{"compound": "Al6InN7", "space_group": "R3m", "system": "under uniaxial strain of +1% in the [0001] direction", "method": "GGA-PBEsol", "energy relative to the unstrained cell [meV/atom]": 1.331, "uniaxial stress, positive in tension [GPa]": 3.828}
{"compound": "Zn3Mg4O7", "space_group": "I4/mmm", "system": "-4.5% isotropic strain within the (001) plane", "method": "r²SCAN", "energy relative to the unstrained cell [meV/atom]": 46.13, "mean in-plane stress, positive in tension [GPa]": -18.98}
{"compound": "Rb2LiBi", "space_group": "Cmcm", "system": "-1% biaxial strain in the (001) plane", "method": "PET-OMat-S (machine-learned potential)", "energy relative to the unstrained cell [meV/atom]": 0.556, "mean in-plane stress, positive in tension [GPa]": -0.217}
{"compound": "Al3Rh2Mn", "space_group": "P4/mmm", "system": "+2% isotropic strain within the (110) plane", "method": "MACE-MPA-0 (machine-learned potential)", "energy relative to the unstrained cell [meV/atom]": 8.689, "mean in-plane stress, positive in tension [GPa]": 4.989}
{"compound": "B5P3Sb2", "space_group": "R3m", "system": "+1% isotropic strain within the (0001) plane", "method": "GGA-PBEsol", "energy relative to the unstrained cell [meV/atom]": 2.907, "mean in-plane stress, positive in tension [GPa]": 3.275}
{"compound": "β-SrGeP2O8", "system": "under uniaxial strain of -0.5% in the [010] direction", "method": "MACE-MPA-0+D3(BJ) (machine-learned potential)", "energy relative to the unstrained cell [meV/atom]": 0.203, "uniaxial stress, positive in tension [GPa]": -1.050}
{"compound": "Cd4Mg2S3Se3", "space_group": "P3m1", "system": "+2% isotropic strain within the (0001) plane", "method": "PET-MAD-S 1.6 (machine-learned potential)", "energy relative to the unstrained cell [meV/atom]": 5.534, "mean in-plane stress, positive in tension [GPa]": 1.662}
{"compound": "MoZr5", "space_group": "C2/m", "system": "+1.2% isotropic strain within the (001) plane", "method": "PET-OMat-S (machine-learned potential)", "energy relative to the unstrained cell [meV/atom]": 2.251, "mean in-plane stress, positive in tension [GPa]": 1.361}
{"compound": "Si2GeSn", "space_group": "P3m1", "system": "-1% biaxial strain in the (10-10) plane", "method": "GGA-PBEsol", "energy relative to the unstrained cell [meV/atom]": 2.059, "mean in-plane stress, positive in tension [GPa]": -1.396}
{"compound": "Rb2CuAgZn2Se4", "space_group": "C2/m", "system": "-2.4% uniaxial strain along [100]", "method": "r²SCAN", "energy relative to the unstrained cell [meV/atom]": 1.463, "uniaxial stress, positive in tension [GPa]": -0.724}
{"compound": "Li2CdGeSe2Te2", "space_group": "Fmm2", "system": "-1% biaxial strain in the (010) plane", "method": "PET-OMat-S+D3(BJ) (machine-learned potential)", "energy relative to the unstrained cell [meV/atom]": 0.822, "mean in-plane stress, positive in tension [GPa]": -0.516}
{"compound": "BeMg2S3", "space_group": "Cc", "system": "sheared by +3% between the [010] and [001] axes", "method": "r²SCAN+D3(BJ)", "energy relative to the unstrained cell [meV/atom]": 2.028, "shear stress [GPa]": 1.123}
{"compound": "ordered In0.5Al0.5P0.25As0.75", "space_group": "R3m", "system": "sheared by +1.12% between the [1-100] and [11-20] axes", "method": "r²SCAN", "energy relative to the unstrained cell [meV/atom]": 0.398, "shear stress [GPa]": 0.456}
{"compound": "RuSrBa2O6", "space_group": "I4/m", "system": "-1% isotropic strain within the (001) plane", "method": "PET-OMat-S (machine-learned potential)", "remark": "not the ground state", "energy relative to the unstrained cell [meV/atom]": 1.797, "mean in-plane stress, positive in tension [GPa]": -1.838}
{"compound": "CuAu-ordered In0.5Ga0.5P", "system": "under uniaxial strain of +0.5% in the [001] direction", "method": "GFN1-xTB (tight binding)", "energy relative to the unstrained cell [meV/atom]": 0.118, "uniaxial stress, positive in tension [GPa]": 0.307}
{"compound": "PbSn4SeTe4", "space_group": "I4mm", "system": "+3% biaxial strain in the (100) plane", "method": "r²SCAN", "energy relative to the unstrained cell [meV/atom]": 9.514, "mean in-plane stress, positive in tension [GPa]": 1.509}
{"compound": "27R-SiC", "system": "under uniaxial strain of +1.5% in the [1-100] direction", "method": "SOGGA", "energy relative to the unstrained cell [meV/atom]": 3.270, "uniaxial stress, positive in tension [GPa]": 6.851}
{"compound": "SnHgCuNaSe4", "space_group": "I-4", "system": "+1.2% isotropic strain within the (110) plane", "method": "r²SCAN", "energy relative to the unstrained cell [meV/atom]": 1.896, "mean in-plane stress, positive in tension [GPa]": 0.919}
{"compound": "scheelite-type MoBaO4", "space_group": "I4_1/a", "system": "+1.5% isotropic strain within the (001) plane", "method": "GGA-PBEsol", "energy relative to the unstrained cell [meV/atom]": 2.319, "mean in-plane stress, positive in tension [GPa]": 1.480}
{"compound": "ordered HgSe0.75Te0.25", "space_group": "R3m", "system": "+2.4% isotropic strain within the (11-20) plane", "method": "HSE06", "energy relative to the unstrained cell [meV/atom]": 8.798, "mean in-plane stress, positive in tension [GPa]": 1.912}
{"compound": "L12-ordered NiPt3", "system": "sheared by +6.75% between the [110] and [001] axes", "method": "MEAM (force field)", "energy relative to the unstrained cell [meV/atom]": 17.54, "shear stress [GPa]": 5.932}
{"compound": "Sr4Sb2O", "space_group": "I4mm", "system": "under uniaxial strain of -1% in the [001] direction", "method": "GGA-PBEsol", "energy relative to the unstrained cell [meV/atom]": 0.397, "uniaxial stress, positive in tension [GPa]": -0.433}
{"compound": "chalcopyrite CdSnAs2", "space_group": "I-42d", "system": "+2% uniaxial strain along [110]", "method": "r²SCAN", "energy relative to the unstrained cell [meV/atom]": 2.344, "uniaxial stress, positive in tension [GPa]": 1.317}
{"compound": "TiSi4C5", "space_group": "I-4", "system": "+3.6% biaxial strain parallel to (001), zero out-of-plane strain", "method": "PET-MAD-S 1.6 (machine-learned potential)", "energy relative to the unstrained cell [meV/atom]": 38.21, "mean in-plane stress, positive in tension [GPa]": 14.76}